amorphous mixed oxide of indium, gallium and zinc in the atomic proportions 1:4:1, O vacancy (charge +1; the missing O was bonded to 1 In, 2 Ga and 1 Zn; nearest metals In at 2.1 Å, Ga at 2.4 Å, Zn at 2.6 Å, Ga at 2.8 Å and Zn at 3.2 Å) | LAK on r2SCAN geometries (remark: not checked against measurements; a learned potential made the glass; this form is never the stable one in HSE06) | In, Ga and H hyperfine-induced ESR width (SD of the full spectrum about its centre): 377.1 mT | standard deviation of the full EPR spectrum due to In, Ga and H hyperfine splittings excluding the largest-contributing nucleus: 16.9 mT | spin participation ratio (as a fraction of a cell of about 170 atoms): 0.037
one added water molecule (whole or as two hydroxyls) in amorphous Ga-Zn oxide (Ga:Zn = 2:1), charge 0, as two hydroxyls, with O bonded to Zn at 2.03 Å, Zn at 2.10 Å, Zn at 2.11 Å, and O bonded to Ga at 1.88 Å, Zn at 2.09 Å | r²SCAN (remark: a learned potential made the glass) | highest harmonic wavenumber of the defect with the host atoms frozen: 3772 cm⁻¹ | mean q_Bader of that O: -1.25 e
near-interfacial Si DB (three back bonds to C) with added H in a stack of SiO2 on (1-100)-face 4H-SiC, 0.4 Å on the 4H-SiC side of interface 2 | r²SCAN (remark: one site in one model; a lower structure may be missing; the same calculation in HSE06 missed its lab check) | passivation energy (negative if exothermic) relative to molecular H2, for EF at the 4H-SiC mid-gap: -0.82 eV
(110) twin boundary in B20 CoSi | LDA + Landauer transport (remark: the same calculation in r2SCAN missed its lab check on pure metals' clean boundaries; a lower structure may exist; sensitive to the cell, as the crystal has few channels; may not be converged; its magnetic state is unsure) | area-normalized resistance: 20.8 fΩ m² | mean electron reflection probability: 62.1 % | ballistic Landauer conductance per unit area: 0.02983 ×10¹⁵ S/m²
CF2 on Si(100)-(2×1) with each dimer atom capped by a single Cl, molecular adsorption, coverage 0.85 nm⁻² | r2SCAN+rVV10 (remark: at best metastable, as a reacted form is lower in r2SCAN+rVV10) | slab deformation energy: 0.00 eV | deformation energy of the adsorbate: 0.00 eV | E_int between the deformed adsorbate and surface: -0.14 eV | ΔEc,nl on adsorption (nonlocal dispersion term): -0.09 eV | change in zero-point energy upon adsorption: 0.02 eV | ω_max of the adsorbate (harmonic): 1209 cm⁻¹
reaction Al(N(CH3)2)3I* → Al(N(CH3)2)2I* + N(CH3)2* on Al-terminated θ-CuAl2(001) | harmonic transition-state theory on r2SCAN+rVV10//rev-vdW-DF2 (remark: the same calculation in rev-vdW-DF2 missed its lab check on barriers; DFT didn't follow the whole path) | log10(kf/s⁻¹) at 200 °C: 4.8 | log10(kf/s⁻¹) at 300 °C: 6.1 | log10(kf/s⁻¹) at 400 °C: 7.1 | base-10 logarithm of the per-site reverse rate constant in s⁻¹ at 300 °C and unit coverages: 2.0
pristine NiAl (110) facet, Ta atom (bonded to 5 F, and to Ni of the surface) of intact adsorbed TaF5, surface coverage 1.08 nm⁻² | r2SCAN on r2SCAN+rVV10 geometries | ground-state q_Bader(Ta): 2.70 e | atoms-in-molecules (AIM) charge on Ta with the core vacancy present and its charge counted: 2.27 e | core-hole-induced increase in the adsorbate's Bader electron count (overestimates CT): 1.21
antipolar orthorhombic (Pbca) Hf0.5Zr0.5O2 with Ce on 6.25% of the cation sites, clamped to the polar phase's (001) plane at -2% biaxial strain, in its own lowest orientation, one quasi-random Hf15Zr15Ce2O64 cell | GGA-PBEsol (remark: not checked against measurements) | total energy relative to the ferroelectric orthorhombic (Pca2_1) film: -38.3 meV per formula unit
H + Sn system (two neutral atoms in free space), lowest state found, referenced to the free atoms | scalar-relativistic PBE0 (remark: not checked against measurements) | two-body interaction energy at 0.6 Å separation: 67.34 eV | two-body interaction energy at 0.7 Å separation: 41.16 eV | two-body interaction energy at 0.8 Å separation: 25.74 eV | two-body interaction energy at 0.9 Å separation: 15.70 eV | two-body interaction energy at 1 Å separation: 9.089 eV | two-body interaction energy at 1.1 Å separation: 4.704 eV
Mo(110)-supported Co4 cluster, lowest-energy isomer identified, without surface reaction | r2SCAN+rVV10 (remark: this method missed its lab check) | Eb/n relative to isolated adatoms (positive = attractive): 0.28 eV | adatom detachment energy (one atom, final state an isolated adatom): 0.54 eV | binding energy per atom relative to free atoms (positive = bound): 4.51 eV | dissociation energy into adsorbed 2-atom and 2-atom clusters: 0.58 eV
t-phase Hf0.5Zr0.5O2 (space group P42/nmc) with 12.5 cation% Gd and 12.5 cation% Nb, fully relaxed Hf12Zr12Gd4Nb4O64 supercell, one special quasi-random structure | r2SCAN+rVV10 | density ρ: 8.027 g/cc | effective polar vibrational mode frequency: 233 cm⁻¹
monoclinic (P21/c) Hf0.5Zr0.5O2 with Yb on 12.5% of the cation sites and compensating vacancies on 3.12% of the O sites, stress-free, one quasi-random Hf14Zr14Yb4O62 cell | r2SCAN+rVV10 (remark: not checked against measurements) | energy relative to the polar o-phase (Pca2_1): -16.8 meV per formula unit